DFT results

Task: estimate the r²SCAN result for the cobalt palladium silicide Co$_3$Pd$_2$Si$_5$ in #123 (at the lattice parameters of Co$_3$Ni$_2$Si$_5$) (remark: doubtful: the cells may be in different spin or electronic states, so their differences needn't come from the stated change).
Answer: bulk modulus 325 GPa

Q: What does GGA-PBEsol give for the Rh-Co compound RhCo$_2$ in #227?
A: The lowest zone-centre optic mode frequency (negative when imaginary) is 110.2 cm⁻¹.

Task: estimate the r²SCAN result for Ti2IrPtNi2Al2 in P-4m2.
Answer: ΔE$_f$ -0.85 eV/atom

Task: estimate the GGA-PBEsol result for the V-Hg compound VHg in #221 (remark: not the ground state).
Answer: ρ$_{calc}$ 12.14 g/cm3, mean nearest-neighbor separation 2.817 Å, a-axis lattice constant 3.253 Å and shortest interatomic distance involving Hg 2.817 Å

Q: What does r²SCAN give for an atomically thin sheet of tin(IV) sulfide?
A: The lowest zone-centre optic mode frequency (negative when imaginary) is 198.7 cm⁻¹.

Q: What does r²SCAN give for the Ni-Au-Sn compound Ni$_2$AuSn in #40 (4 GPa)?
A: The N(E) within ~0.2 eV of E$_F$ is 0.612 states/eV per atom.

Q: What does GGA-PBEsol give for the Ta-Pd-Al-In compound Ta$_2$Pd$_2$AlIn in #115 (remark: doubtful: the gap is so narrow that the bands may be inverted)?
A: The electron effective mass m* is 0.25 m₀.

Task: estimate the HSEsol result for YHfZr6Cu4 in I4mm.
Answer: computed band gap 0.00 eV

Q: What does GGA-PBEsol give for the Fe-Ni-Pd compound Fe$_2$NiPd in #129?
A: The Hill shear modulus is 70.67 GPa, the E$_{Hill}$ is 190.0 GPa, the single-crystal elastic constant C11 is 364.9 GPa, the single-crystal elastic constant C12 is 78.79 GPa, the single-crystal elastic constant C13 is 165.8 GPa and the single-crystal elastic constant C33 is 281.9 GPa.

Q: What does HSE give for Ta7Ni in Im-3m (+1.5% biaxial strain in the (110) plane)?
A: The N(E) within ~0.2 eV of E$_F$ is 0.884 states/eV per atom, the E$_{strain}$ is 4.549 meV per atom and the average in-plane stress (σ$_{xx}$ + σ$_{yy}$)/2 (tensile > 0) is 2.621 GPa.

Task: estimate the PET-OMat-S (machine-learned potential) result for the Rh-Co compound RhCo$_3$ in #44.
Answer: lowest zone-centre optic mode frequency (negative when imaginary) 131.0 cm⁻¹

Q: What does GGA-PBEsol give for Ti2Ni3 in Cmcm (+2% uniaxial strain along [100])?
A: The average volume per atom is 12.5 Å³/atom.

Q: What does r²SCAN give for a sheet of AlSe (-1% biaxial strain in its plane)?
A: The E$_{strain}$ is 2.053 meV per atom and the mean in-plane stress (σ$_{xx}$ + σ$_{yy}$)/2 (negative in compression) is -1.068 N/m.

Q: What does SCAN give for CoPdO$_2$ delafossite (sheared by +3.6% between the [1$\bar{1}$00] and [0001] axes)?
A: The N(E) within ~0.2 eV of E$_F$ is 0.120 states/eV per atom.

Task: estimate the HISS+SOC result for the Ca-Ru-Co-Sn compound Ca$_2$RuCoSn$_4$ in #38.
Answer: computed band gap 0.00 eV

Q: What does TASK give for Sb$_6$SeS$_5$ in #1?
A: The N(E) within ~0.4 eV of E$_F$ is 0.054 states/eV per atom.

Task: estimate the r²SCAN+D3(BJ) result for SnZrSSe$_3$ in #8 (+1.6% (100) biaxial strain).
Answer: a-axis lattice constant 13.81 Å, b lattice parameter 3.822 Å, c 6.699 Å, ρ$_{calc}$ 5.109 g/cm3, mean nearest-neighbor separation 2.629 Å and shortest Sn–X distance (X in the first shell) 2.636 Å

Task: estimate the GGA-PBEsol result for TiIr in Pm-3m.
Answer: N(E) within ~0.2 eV of E$_F$ 1.690 states/eV per atom

Task: estimate the r²SCAN result for Hg$_2$Cd$_3$SSe$_4$ in #160 (uniaxially strained by -1% along [0001]).
Answer: average volume per atom 28.4 Å³/atom

Q: What does HSE give for gallium orthovanadate in #30 (remark: doubtful)?
A: The directionally averaged hole effective mass (harmonic mean) is 2.109 m₀.

Task: estimate the GGA-PBEsol result for Bi3NbO7 in C2221 (+2.4% biaxial strain in the (010) plane, other dimensions held).
Answer: directionally averaged hole effective mass (harmonic mean) 1.299 m₀, E$_{strain}$ 13.36 meV per atom and average in-plane stress (σ$_{xx}$ + σ$_{yy}$)/2 (tensile > 0) 6.170 GPa

Q: What does rev-vdW-DF2 give for the silver tin chloride Ag$_2$SnCl$_6$ in #148 (-1% (0001) biaxial strain)?
A: The E$_{strain}$ is 1.149 meV per atom and the average in-plane stress (σ$_{xx}$ + σ$_{yy}$)/2 (tensile > 0) is -0.602 GPa.

Task: estimate the revPBE0 result for stannite CdCu$_2$SiTe$_4$ (-1.2% (110) biaxial strain).
Answer: computed smallest valence-to-conduction band gap at the same k-point 1.948 eV

Task: estimate the optB88-vdW result for the Pd-Cu-In compound Pd$_3$CuIn$_2$ in #156 (remark: doubtful).
Answer: N(E) within ~0.2 eV of E$_F$ 0.403 states/eV per atom

Q: What does GGA-PBEsol give for Zn$_3$CdSe$_3$Te in #160?
A: The ΔE$_f$ is -0.55 eV/atom.

Task: estimate the HSE result for the Au-Cu compound AuCu$_8$ in #139.
Answer: average volume per atom 12.6 Å³/atom

Task: estimate the rev-vdW-DF2 result for the copper chromium selenide Cu$_2$CrSe$_4$ in #111.
Answer: average volume per atom 22.4 Å³/atom

Q: What does MACE-MPA-0 (machine-learned potential) give for the barium magnesium rhodium oxide Ba$_3$MgRh$_2$O$_8$ in #164?
A: The average volume per atom is 16.1 Å³/atom.

Q: What does r²SCAN+D3(BJ) give for tantalum(IV) sulfide in #166?
A: The reflectivity at 589 nm is 38.52 %, the refractive index at 589 nm is 1.656, the k at 589 nm is 1.929, the refractive index at 193 nm is 2.611 and the k at 193 nm is 1.952.

Task: estimate the rSCAN result for the cesium lanthanum tin oxide CsLaSn$_2$O$_6$ in #123 (remark: doubtful: it includes the strain energy of another functional's geometry).
Answer: ΔE$_f$ -2.33 eV/atom

Q: What does WC give for the scandium oxide Sc$_3$O in #182 (+0.5% (0001) biaxial strain)?
A: The N(E) within ~0.2 eV of E$_F$ is 1.433 states/eV per atom.

Q: What does MACE-MPA-0 (machine-learned potential) give for the Pt-Co-Ni compound Pt$_3$Co$_4$Ni in #6?
A: The average volume per atom is 13.0 Å³/atom.